* InScN2 (R3m, #160): LDA me* 0.21 m_0
* NaSbF6 (Fm-3m), +1.5% uniaxial strain along [111]: r2SCAN me* 0.89 m_0
* cubic diamond (C), biaxial ε∥ = +1.6%, (001) plane: r2SCAN me* 0.38 m_0; vs measured: unstrained C (diamond, Fd-3m): electron mass 0.386 m_e (single crystal, conductivity, time-resolved cyclotron resonance)
* InAl2BN4 (P-42m, #111), under uniaxial strain of +2% in the [001] direction: LDA+SOC me* 0.28 m_0
* CaCdC2O6 (R-3, #148): PBEsol me* 0.86 m_0
* zinc-blende GaP (F-43m, #216), +1% biaxial strain in (001), no Poisson relaxation: PBEsol me* 0.34 m_0; vs measured: GaP (F-43m): electron mass 0.25 m_e (n-type, cyclotron mass, B along [100], pulsed-field cyclotron resonance)
* cubic perovskite CsCdF3: r2SCAN me* 0.42 m_0
* BaBe2N2 (I4/mcm, #140), with the lattice vectors of SrBe2N2: LAK me* 0.44 m_0